Calculated properties

Calculations on gaseous IrCp(C2Me2) (name: (2-butyne)(cyclopentadienyl)iridium) with G0W0@ωB97X-D3(BJ)//ωB97X-D3(BJ) (remark: not checked against measurements) yield an ionization energy of occupied level 19, counted from the highest, degenerate levels grouped of 24.6 eV and an ionization energy of occupied level 20, counted from the highest, degenerate levels grouped of 27.3 eV. Calculations on aqueous-phase scission of the silicon–germanium bond in Si(GeH3)(OH)2-GeH3 (a molecular model for SiGe) by HF (microsolvated with 1 extra H2O, 1 mol·L⁻¹ etchant, associative (via adduct)) with PBE0-D3(BJ)/SMD//B3LYP-D4 (remark: this method missed its lab check; ωB97M-V's barriers for Ge and SiGe are far above those from measured etch rates) yield a free energy of activation ΔG_act (25 °C, max. rise from reactants or any prior minimum) of 83.1 kJ mol⁻¹ and a log10 of the Eyring rate constant per bond (s⁻¹) at 25 °C and 1 M etchant of -1.8. Calculations on N atoms adsorbed on the η2-phase CuAl (001) surface, Al/Cu-terminated, in the b < c < a cell setting (lateral cell area: 1.23 nm²) with rev-vdW-DF2 (remark: not checked against measurements; the surface itself rearranges; may be far too high, as forms that rebuild the surface were set aside) yield an average formation energy per adsorbed species at 8.1 per square nanometre, relative to N2 in the gas phase of -0.82 eV. Calculations on Zr on the Ga site in GaAs (gallium arsenide) (charge 0, spin 1/2, about D2 symmetry, nucleus: As with 4 Ga at 2.44 to 2.45 Å, 6.22 Å from the atom with the most spin, mean of 4 alike) with PBEsol on HSE06 geometries (remark: the isotropic part lacks core polarization; in a test radical the isotropic part was over 25% off the all-electron value) yield an isotropic part of the ⁷⁵As hyperfine interaction of 11.9 MHz and a ⁷⁵As anisotropic hyperfine constant b (A∥ = a + 2b) of 1.14 MHz. Calculations on a Hf atom (in C9H23HfN3; bonded to 3 N, and to 2 O of the surface) of the adsorbed product of the step O-Hf(NEtMe)3* + O → O-Hf(NEtMe)2(NMeCHMe)* + OH (earlier: Hf(NEtMe)4 binds at O-H and loses NEtMe as HNEtMe) on hydroxylated (-111) surface of monoclinic HfO2 with 2.3 terminal and 2.3 bridging OH groups per nm² (adsorbed at an areal density of 0.76/nm²) with HSE06 ΔSCF on r²SCAN+rVV10 geometries (remark: not checked against measurements; the product may have lower forms; less sure for a transition metal in a compound) yield a Hf 4f7/2 binding energy minus that of Hf coordinated to 4 N in gas-phase TEMAHf of 0.09 eV. Calculations on a C atom (in C4CrO4; bonded to O and Cr) of reacted Cr(CO)6 (split into C4CrO4 (on Rh) and 2 × CO (on Rh)) on pristine Rh(111) (adsorbed at an areal density of 1.01/nm²) with r²SCAN+rVV10 (remark: other products may be lower) yield a length of the C–O bond of 1.14 Å, a length of the C–Cr bond of 1.88 Å and a z coordinate relative to the highest non-hydrogen atom of the slab without adsorbate of 3.8 Å. Calculations on gaseous ZnCl(hfac) (name: chloro(hexafluoroacetylacetonato)zinc) with G0W0@ωB97X-D3(BJ)//ωB97X-D3(BJ) (remark: not checked against measurements) yield an ionization energy of occupied level 14, counted from the highest, degenerate levels grouped of 17.1 eV, an ionization energy of occupied level 15, counted from the highest, degenerate levels grouped of 17.2 eV, an ionization energy of occupied level 16, counted from the highest, degenerate levels grouped of 17.4 eV, an ionization energy of occupied level 17, counted from the highest, degenerate levels grouped of 17.4 eV, an ionization energy of occupied level 18, counted from the highest, degenerate levels grouped of 17.6 eV and an ionization energy of occupied level 19, counted from the highest, degenerate levels grouped of 18.2 eV. With r²SCAN+rVV10, we obtain for a shorted capacitor of wurtzite AlN (0001) on Pt(111) and under Ti-ended TiN(111) (8 cation planes thick, fcc Pt and rock-salt TiN strained to fit the film, abrupt single-domain model, polarized away from the top interface, planes counted from the interface that the polarization points away from) (remark: not checked against measurements) a layer-resolved out-of-plane cation–anion polar shift (cation layer 7) of 0.61 Å and a layer-resolved out-of-plane cation–anion polar shift (cation layer 8) of 0.65 Å. With r2SCAN, we obtain for a Zn atom (bonded to 5 O; to 4 O without the defect; 2.83 Å from the defect) at interstitial H (charge +1; as a hydroxyl; nearest metals Ga at 2.4 Å, Ga at 2.6 Å, In at 2.6 Å, Zn at 2.8 Å and In at 3.3 Å) in amorphous In-Ga-Zn oxide (In:Ga:Zn = 1:4:1) (remark: such values missed their lab check; a learned potential made the glass; includes a lasting rearrangement of the glass) a nuclear quadrupole coupling constant C_Q of ⁶⁷Zn of -24.8 MHz and an electric field gradient asymmetry parameter of 0.55. With LAK on r²SCAN geometries, we obtain for an O atom (bonded to 4 In; 3.85 Å from the defect) at an O vacancy holding two H (charge 0; as two H on metals; the missing O was bonded to 1 In and 2 Ga; nearest metals Ga at 2.0 Å, Ga at 2.1 Å, In at 2.4 Å, In at 2.9 Å and Ga at 3.6 Å) in amorphous In-Ga oxide (In:Ga = 2:1) (remark: such values missed their lab check; a learned potential made the glass; the sign means little, as η is near 1) a ¹⁷O quadrupolar coupling constant C_Q of 1.71 MHz. Calculations on a Si atom (in a molecule with no bond to the surface; bonded to 3 O and C) of intact adsorbed SiPh(OMe)3 on hydroxylated α-Al2O3 (0001) facet with bridge-bonded OH at a surface concentration of 15.3/nm² (adsorbed at an areal density of 0.73/nm²) with r²SCAN on r²SCAN+rVV10 geometries yield a ground-state q_Bader(Si) of 3.10 e, a q_Bader(Si) with the core hole (hole charge included) of 2.97 e and a ΔN_Bader of the adsorbate (core-hole state minus ground state, overestimates charge transfer) of 0.07. With transition-state theory on r²SCAN+rVV10, we obtain for the reaction Si-Si + H2S → Si-SH + H-Si of one molecule with one Si-Si bond in a-Si:H with C_H = 10 at.% (simulation cell: H12Si108) (attack on Si with 4 Si neighbours at one 2.35 Å bond chosen for a low-lying transition state, the departing Si having 4 Si neighbours at 99°, 104° and 119° to the bond) (remark: not checked against measurements; a learned potential made the glass; may be several orders of magnitude too high; the highest of 2 saddles; no tunnelling or back reaction) a common logarithm of the rate constant in s⁻¹ at T = 25 °C, given a molecule neighboring the bond of 1.7. Calculations on a surface Co atom (bonded to 9 Co, and to Cl and W of the adsorbate; level with the adsorbate-free surface's top heavy atom; one of 3 alike) beside the adsorbed product of the step WCl5 → WCl4* + Cl* on pristine Co(0001) (adsorbed at an areal density of 1.19/nm²) with PBEsol ΔSCF on r²SCAN+rVV10 geometries (remark: its lab check passed, but had no case like this; the program warned about the relaxation's electronic state; its calibration, in a metal, may not carry over; the product may have lower forms; about the mean of a spin-split line) yield a binding energy of the Co 2p3/2 photoemission line (zero at the Fermi level, calibrated using one measured line) of 778.23 eV. With optB88-vdW//rev-vdW-DF2, we obtain for the reaction Al(CH3)2Cl* → Al(CH3)Cl* + CH3* on Al-terminated θ-CuAl2(001) precovered with 1.1 iPr-amd per nm² (1.83 nm² cell, iPr-amd: N,N'-diisopropylacetamidinate) (remark: the same calculation in rev-vdW-DF2 missed its lab check on clean surfaces' barriers) a transition-state energy relative to the adsorbed reactant of 0.54 eV and an E_TS relative to the gas-phase reactant of -0.95 eV. Calculations on the reaction Se-Se + H2O → Se-OH + H-Se of one molecule with one Se-Se bond in amorphous As2Se3 (at one 2.46 Å bond picked for a low transition state, with the attacked Se bonded to 1 As and 1 Se, and the leaving Se to 1 As and 1 Se at an angle of 80° to the bond, with the molecule beside it, before it reacts) with r²SCAN+rVV10 (remark: a learned potential made the glass) yield a distance of the leaving Se from the Se under attack of 2.45 Å, a Se(attacked)–O(molecule) distance of 5.00 Å, a d(O_molecule–H_transferred) of 0.98 Å and a distance between the leaving Se and the transferred H of 4.07 Å. With harmonic transition-state theory on RPBE//rev-vdW-DF2, we obtain for the reaction NiCp(NO)* → Ni(NO)* + (Cp)* on Si-terminated NiSi2(111) precovered with 5.2 CH3 per nm² (1.15 nm² cell) (remark: may be too fast, as any rise to the separated fragments isn't counted) a log10 of the probability of reaction per impinging gas molecule at 300 °C, provided the layer does not block it of -22.5.